First-principles data

| crystal | space group | system | method | remark | result |
|---|---|---|---|---|---|
| Ti4FeRh | P4/mmm | (110) surface, 8.5 Å film | HSE12+SOC | - | average DOS within approximately ±0.2 eV of the Fermi level 0.536 states/eV per atom |
| Cr5Al(100) surface | No. 65 | 8.2 Å film | N12 | doubtful | average DOS within approximately ±0.2 eV of the Fermi level 1.002 states/eV per atom; spin polarization ratio near the Fermi energy 1.89 %; maximum spin magnetic moment on a single atom 1.390 μB |
| Ni5As2 | Ibam | (110) surface, 10.3 Å film | HSE12s | - | average DOS within approximately ±0.2 eV of the Fermi level 0.346 states/eV per atom |
| Nb3Ni2(110) surface | No. 139 | 6.8 Å film | r2SCAN | - | average DOS within approximately ±0.2 eV of the Fermi level 1.153 states/eV per atom |
| NbRhAl2(110) surface | No. 123 | 8.3 Å film | LDA | - | average DOS within approximately ±0.2 eV of the Fermi level 0.643 states/eV per atom |
| Nb2W2Mo(010) surface | No. 42 | 6.8 Å film | PBEsol | - | average DOS within approximately ±0.2 eV of the Fermi level 1.002 states/eV per atom |
| Hf3Te(110) surface | No. 82 | 7.9 Å film | r2SCAN | - | average DOS within approximately ±0.2 eV of the Fermi level 0.770 states/eV per atom |
| NbNi(101) surface | No. 123 | 13.2 Å film | r²SCAN+rVV10 | - | average DOS within approximately ±0.2 eV of the Fermi level 1.058 states/eV per atom |
| MoVTe4 | No. 8 | nanosheet, 3 layers | rVV10 | - | average DOS within approximately ±0.2 eV of the Fermi level 0.545 states/eV per atom |
| BaSrZnAl(11-20) surface | No. 160 | 6.7 Å film | HSE12 | - | average DOS within approximately ±0.2 eV of the Fermi level 0.814 states/eV per atom |
| Sr4RhPt(001) surface | No. 15 | 11.1 Å film | PBEsol | - | average DOS within approximately ±0.2 eV of the Fermi level 0.532 states/eV per atom |
| Ba3Au(110) surface | No. 63 | 8.4 Å film | PBEsol | - | average DOS within approximately ±0.2 eV of the Fermi level 1.425 states/eV per atom |
| tetragonal Sr2CoOsO6(100) surface | - | 8.2 Å film | r²SCAN+rVV10 | - | average DOS within approximately ±0.2 eV of the Fermi level 0.241 states/eV per atom; spin polarization ratio near the Fermi energy 60.81 %; maximum spin magnetic moment on a single atom 2.752 μB |
| Ru2Ni3Al5(100) surface | No. 65 | 8.1 Å film | GAM | - | average DOS within approximately ±0.2 eV of the Fermi level 0.695 states/eV per atom |
| In2Te | C2/m | (001) surface, 12.4 Å film | LDA | - | average DOS within approximately ±0.2 eV of the Fermi level 0.257 states/eV per atom |
| SrMnRhGe2 | - | (100) film, about 8 Å thick, with Ti for the outermost Mn | r2SCAN | - | average DOS within approximately ±0.2 eV of the Fermi level 0.514 states/eV per atom; spin polarization ratio near the Fermi energy 15.62 %; maximum spin magnetic moment on a single atom 3.748 μB |